Simulation summary

optB86b-vdW gives BiSbSe2Te in C2/m (remark: doubtful: the gap is so narrow that the bands may be inverted) a hole effective mass m<sub>h</sub>* harmonically averaged over directions of 0.110 m_e.

mBJ gives Ba<sub>4</sub>HfO<sub>12</sub>PbZr<sub>2</sub> in I4/mmm (remark: doubtful) a hole effective mass m<sub>h</sub>* harmonically averaged over directions of 2.071 m_e.